Computed values

Calculations on O trapped at a vacancy of Si in Mo3Si in Pm-3n (O next to 4 Mo, one Mo atom moved from its own site to a site of Si, including the vacancy's formation, O taken from O2 gas, removed Si referred to the pure element) with r2SCAN+rVV10 on rescaled r2SCAN geometries (remark: not checked against measurements) yield a solution energy (without zero-point energy) of 2.12 eV and a solution energy (with zero-point energy from r2SCAN) of 2.16 eV. With HSE06, we obtain for a Ge atom (bonded to 3 O at 1.74 to 1.76 Å and 1 Ge at 2.48 Å; 1.6 Å into the amorphous GeO2 from the interface) in a stack of Ge(111) with an overlayer of GeO2 (remark: one small model of the interface) an intrinsic-atomic-orbital (IAO) charge of Ge (ground state) of 1.33 e. With HSE06-D3//r2SCAN+rVV10, we obtain for aniline adsorbed on hydroxylated β-Ga2O3(010), with 5.8 terminal OH and 5.8 bridging OH per nm² (coverage 0.73 per nm², intact) (remark: not checked against measurements) an adsorption energy (negative if bound) of -1.20 eV. Calculations on the ZrCl4/β-Si3N4(0001) adsorption system with site densities of 6.0 per nm² for NH2 and 6.0 per nm² for NH (coverage 0.67 per nm², intact) with HSE06-D3//r2SCAN+rVV10 (remark: not checked against measurements) yield an adsorption energy (negative if bound) of -1.51 eV. Calculations on the C-vacancy pair (C_Si–Vac_Si) in 4H-silicon carbide (4H polytype, charge -2, spin 1, on the hexagonal site of Si and the quasi-cubic site of Si, about C1 symmetry) with PBEsol on HSE06 geometries yield a net spin on all the C atoms of 1.87 electrons and a net spin on all the Si atoms of 0.13 electrons. Calculations on thermal ALD of CuAl2 on Al-terminated θ-CuAl2(001) from [Cu(Me-amd)]2, then AlI3, then H2 (doses: 10 Pa for 2 s then 100 Pa for 10 s then 100 Pa for 10 s, with 5 s purges, Me-amd: N,N'-dimethylacetamidinate) with a mean-field microkinetic model on rev-vdW-DF2 (worse than guessing on published processes) (remark: this model missed its lab check; growth from the precursor alone may be false; the precursor already loosens a ligand as it lands; the model has no sink for the precursor's carbon, so any that stays limits growth; saturation is unsure, as dense layers rebuild the surface; no growth of CuAl2, with solid AlN favoured; that may be false, as this functional puts deposition too far uphill; not yet steady) yield a net Al growth per cycle (100 °C) of 0.00 atoms/nm², a net Cu growth per cycle (100 °C) of 0.00 atoms/nm², a net Al growth per cycle (300 °C) of 0.00 atoms/nm² and a net Cu growth per cycle (300 °C) of 0.00 atoms/nm². Calculations on a C atom (in C16H41N4Nb; bonded to 3 H and C; one of 9 alike) of reacted Nb(NtBu)(NEt2)3 (turned into C16H41N4Nb (with H2 from the slab, on O)) on α-cristobalite SiO2(101) with 4.9 single silanols per nm² (coverage 0.61 per nm²) with r2SCAN ΔSCF on r2SCAN+rVV10 geometries (remark: its lab check passed, but had no case like this; other products may be lower) yield a core-level C 1s binding energy (from the vacuum level of the adsorbate-free surface, calibrated to one measured line) of 290.62 eV. Calculations on GaN (wurtzite, V_Ga + O_N pair at the 180° DW, wall plane (21-30)) (an IDB* with a kink every 2½ cells, whose step moves those kinks, charge -2, defect at (0.333, 0.667, 0) and (-0.333, 0.333, 0) of the non-polar parent's cell, one defect per 87 Å² of wall) with LDA on r2SCAN+rVV10 geometries (remark: not checked against measurements; uncorrected for its images' field, which can attract the wall) yield a highest overall climb for the wall to pass the defect (easier direction) of 1.807 eV and a highest overall climb for the wall to pass the defect (harder direction) of 1.927 eV. With r2SCAN-D4//ωB97X-D3(BJ), we obtain for the fragmentation of gaseous CoO(OH) into CoO and OH⁻ upon electron capture (remark: not checked against measurements) a thermochemical threshold energy at 0 K of 2.42 eV. Calculations on an In atom (with a share of the trapped electrons; neighbours O at 2.11, 2.23, 2.27 and 2.43 Å; nearest metal In at 2.82 Å; 4.17 Å from the defect) at interstitial H (charge -1; as a hydroxyl; nearest metals In at 2.4 Å, In at 2.6 Å, In at 2.6 Å, Ga at 2.7 Å and In at 3.0 Å) in amorphous In-Ga-Zn-O (In:Ga:Zn = 5:1:3) with r2SCAN ΔSCF (remark: not checked against measurements; a learned potential made the glass; the structure isn't a minimum in HSE06; it may ionize in a larger cell; metals trap two of the electrons, and in HSE06 such forms are almost never as stable as charge +1; without the cell's charged background, about 0.2 eV higher per unit of positive charge) yield a core-level In 3d binding-energy shift (relative to its element's mean in the defect-free film) of -0.43 eV. Calculations on O-deficient, Lu-doped monoclinic HfO2 (P21/c), 12.5% of cation sites holding Lu and 3.12% of O sites empty for charge neutrality (stress-free, one quasi-random Hf28Lu4O62 cell) with HSE06 (remark: not checked against measurements) yield a mean optical permittivity of 4.14. Calculations on the reaction O-H* + HfCl4 → O-HfCl3* + HCl at a full inhibitor layer of butanethiol (bound by BuSH + OH* → C4H9S* + H2O; 3.0 per nm²), less one molecule per cell, on hydroxylated monoclinic ZrO2(-111), with 4.5 bridging OH per nm² (1.33 nm² cell, gas at 10 Pa) with transition-state theory on HSE06-D3(BJ)//r2SCAN+rVV10 (remark: not checked against measurements; from a constrained structure, not a true saddle; the products lie above the transition state; with estimated vibrations) yield a Arrhenius activation energy of the reaction from the adsorbed state (250 °C) of 0.75 eV, a log10 of the rate constant of the reaction from the adsorbed state in s⁻¹ (250 °C) of 5.9 and a log10 of the reaction probability per collision (250 °C) of 0.0. Calculations on the reaction C6H15O3Si* + H2 → Si(nPr)(OMe)3 + H* at a full inhibitor layer of trimethoxy(propyl)silane (bound by Si(nPr)(OMe)3 → SiC6H15O3* + ½ H2; 1.9 per nm²) on clean (0001) surface of ruthenium (1.57 nm² cell) with rev-vdW-DF2//r2SCAN+rVV10 (remark: r2SCAN+rVV10 missed its lab check on layers' densities and losses; the reference surface relaxed to a lower form) yield a reaction energy (from the separated reactants to the adsorbed products) of -0.66 eV, a reaction energy (from the separated reactants to the separated products) of 0.29 eV and a desorption energy of the gaseous product of 0.95 eV. Calculations on an ordered monolayer of the alkyne C6H10 (R-C≡CH → RCC* + ½ H2, R = butyl) on bare (100) surface of TiN (4.48 molecules per nm², 2 per cell) with rev-vdW-DF2 (remark: this kind of calculation missed its lab check; such changes were mostly too negative) yield a change in work function on coating of 0.85 eV. With LDA, we obtain for orthorhombic Pca2₁ Hf0.5Zr0.5O2 ((011) film at -2% biaxial strain, one quasi-random Hf16Zr16O64 cell) (remark: not checked against measurements) a lattice constant a of 5.094 Å, a lattice constant b of 5.006 Å and a lattice constant c of 5.007 Å. With TASK, we obtain for an O vacancy near the interface of amorphous Al2O3 on amorphous InGaZnO4 (1.6 Å into the amorphous InGaZnO4 from interface 2) (remark: one site in one model; the glass itself may hold the carrier; includes a wider rearrangement of the stack; a lower structure may be missing; the same calculation in HSE06 missed its lab check) a transition level above valence band of amorphous InGaZnO4 (+2/0) of 2.08 eV.